Computed values

Task: estimate the r²SCAN+rVV10 result for single Sb atom on freestanding graphene with a V3 defect (at its final position after adsorption) (remark: the spin state depends on the k-mesh).
Answer: Hirshfeld spin population of Sb, N↑ − N↓ 0.02 μB and total magnetisation 1 μB

Q: What does r²SCAN+rVV10 give for single Sb atom on freestanding 1T-HfS₂ monolayer with one S vacancy in the top S layer (adatom site after deposition from below) (remark: the spin state depends on the k-mesh)?
A: The Hirshfeld spin population of Sb, N↑ − N↓ is 0.83 μB and the total magnetisation is 1 μB.